Computed values

DFT (PBE) predicts that ZrGe [Cmcm] has a formation energy of -0.58 eV/atom.
PET-MAD-S 1.6 (machine-learned potential) gives germanium dioxide [I-4m2, No. 119] ((100) plane strained biaxially by +2%, remaining dimensions unchanged) an energy relative to the unstrained cell of 2.689 meV/atom and a mean in-plane stress, positive in tension of 1.156 GPa.